HSE06 run on Sn2GeSi (P21/m), (010) surface, 6.4 Å film, hydrogen-capped finished: nucleus-to-nucleus film thickness excluding hydrogen atoms = 4.250 angstrom, d_min (non-H atoms only) = 2.388 angstrom
r2SCAN run on SnGe2 (Imma), (110) surface, 8.0 Å film, hydrogen-capped finished: nucleus-to-nucleus film thickness excluding hydrogen atoms = 7.283 angstrom, d_min (non-H atoms only) = 2.437 angstrom
HSE06 run on Si5Sn2 (#12), (001)-oriented surface, hydrogen-terminated film, 9.2 Å thick finished: nucleus-to-nucleus film thickness excluding hydrogen atoms = 7.981 angstrom, d_min (non-H atoms only) = 2.336 angstrom
r2SCAN run on ordered Sn0.25Ge0.75 (#122), (110)-oriented surface, hydrogen-terminated film, 10.4 Å thick finished: nucleus-to-nucleus film thickness excluding hydrogen atoms = 8.421 angstrom, d_min (non-H atoms only) = 2.431 angstrom
HSE06 run on ordered Si0.5Sn0.5 (#58), (100)-oriented surface, hydrogen-terminated film, 12.0 Å thick finished: nucleus-to-nucleus film thickness excluding hydrogen atoms = 10.70 angstrom, d_min (non-H atoms only) = 2.337 angstrom
r2SCAN run on ordered Si0.5Ge0.25Sn0.25 (#42), (010)-oriented surface, hydrogen-terminated film, 14.5 Å thick finished: nucleus-to-nucleus film thickness excluding hydrogen atoms = 13.23 angstrom, d_min (non-H atoms only) = 2.390 angstrom